Simulation summary

ordered Sr₀.₃₇₅Ca₀.₆₂₅ [R3̄m, no. 166] was studied in TM, where its DOS near E_F (about ±0.2 eV) equals 1.233 states/eV per atom.
A two-dimensional structure of Ni₅AsTe₂ [I4/mmm, no. 139] (2-layer stack) was studied in rVV10, where its DOS near E_F (about ±0.2 eV) equals 0.841 states/eV per atom.
Within HISS, the (110) surface of WPt₅Cu₄ [P4/mmm, no. 123] (d_slab = 5.9 Å) is found to have a DOS near E_F (about ±0.2 eV) of 0.395 states/eV per atom.
Nb₃B₄ [Immm, no. 71] was studied in DFT-LDA, where its DOS near E_F (about ±0.2 eV) equals 0.298 states/eV per atom.
Within vdW-DF, the (101) surface of Y₄Sc₃ [I4/mmm, no. 139] (d_slab = 10.2 Å) is found to have a DOS near E_F (about ±0.2 eV) of 1.759 states/eV per atom.
The (110) surface of YZrZn₂ [Fm3̄m, no. 225] (d_slab = 9.6 Å) was studied in DFT-LDA, where its DOS near E_F (about ±0.2 eV) equals 1.061 states/eV per atom.
HfZrS₂Te₂ [C2/m, no. 12] was studied in optB88-vdW, where its DOS near E_F (about ±0.2 eV) equals 0.137 states/eV per atom.
Within DFT (r2SCAN), the (101) surface of Y4Ag [I4/mmm] (3.5 Å film) is found to have a DOS near E_F (about ±0.2 eV) of 1.926 states/eV per atom.
Within hybrid DFT (HSE06), ordered Hf₀.₄Zr₀.₆C [C2/m, no. 12] is found to have a DOS near E_F (about ±0.2 eV) of 0.102 states/eV per atom.
Within DFT (PBEsol), the (110) surface of Sc₃BC₃ [P4/mmm, no. 123] (d_slab = 4.7 Å) is found to have a DOS near E_F (about ±0.2 eV) of 0.142 states/eV per atom.
Within r²SCAN+SOC, WRhNi₆ [I4/mmm, no. 139] is found to have a DOS near E_F (about ±0.2 eV) of 0.968 states/eV per atom, a highest spin moment of any atom of 0.652 Bohr magnetons and a largest orbital moment magnitude on any atom of 0.049 Bohr magnetons.
Co₂Sb₃ [R3̄c, no. 167] was studied in HISS, where its DOS near E_F (about ±0.2 eV) equals 0.430 states/eV per atom.
Within r²SCAN+SOC, Mg₃PtAu₂ [P4/mmm, no. 123] is found to have a DOS near E_F (about ±0.2 eV) of 0.312 states/eV per atom.
The (001) surface of Fe₂Ge [I4/mmm, no. 139] (d_slab = 11.6 Å) was studied in DFT (PBEsol), where its DOS near E_F (about ±0.2 eV) equals 0.894 states/eV per atom, its spin polarization P close to the Fermi level equals -50.36 % and its highest spin moment of any atom equals 2.343 Bohr magnetons.
Within DFT-LDA, Co₃CuAl₄ [P4/mmm, no. 123] is found to have a DOS near E_F (about ±0.2 eV) of 0.384 states/eV per atom.
Sc₆Al₂O [Fm3̄m, no. 225] was studied in DFT-LDA, where its DOS near E_F (about ±0.2 eV) equals 0.978 states/eV per atom.
Within HSEsol, the (001) surface of SrAu₃Sn₃ [Pmmn, no. 59] (d_slab = 9.5 Å) (remark: doubtful) is found to have a DOS near E_F (about ±0.2 eV) of 0.269 states/eV per atom.
Within hybrid DFT (HSE06), the (112̄0) surface of hexagonal PdTe (d_slab = 10.4 Å) is found to have a DOS near E_F (about ±0.2 eV) of 0.415 states/eV per atom.
The (112̄0) surface of Ru₄Rh₃Ni [P6̄m2, no. 187] (d_slab = 5.4 Å) was studied in hybrid DFT (HSE06), where its DOS near E_F (about ±0.2 eV) equals 0.551 states/eV per atom, its spin polarization P close to the Fermi level equals -2.29 % and its highest spin moment of any atom equals 1.763 Bohr magnetons.
Within DFT (r2SCAN), the (010) surface of Y₂CrMoCSi₂ [Cm, no. 8] (d_slab = 3.7 Å) is found to have a DOS near E_F (about ±0.2 eV) of 0.521 states/eV per atom.
The (010) surface of SrCuMnSe₃ [P2₁/m, no. 11] (d_slab = 7.8 Å) was studied in BEEF-vdW, where its DOS near E_F (about ±0.2 eV) equals 0.309 states/eV per atom, its spin polarization P close to the Fermi level equals 99.96 % and its highest spin moment of any atom equals 3.629 Bohr magnetons.
Within DFT (PBEsol), a (101̄0)-oriented slab of LiTl₂TiCl₆ (slab thickness of about 12 Å, surface indexed in the ordered cell) is found to have a DOS near E_F (about ±0.2 eV) of 0.611 states/eV per atom, a spin polarization P close to the Fermi level of 99.99 % and a highest spin moment of any atom of 0.801 Bohr magnetons.
Within optPBE-vdW, the (11-20) surface of YScAsTe [R3m] (4.0 Å film) is found to have a DOS near E_F (about ±0.2 eV) of 0.753 states/eV per atom.
The (001) surface of Hf6Fe5Ni [Immm] (19.8 Å film) was studied in DFT (r2SCAN), where its DOS near E_F (about ±0.2 eV) equals 0.692 states/eV per atom.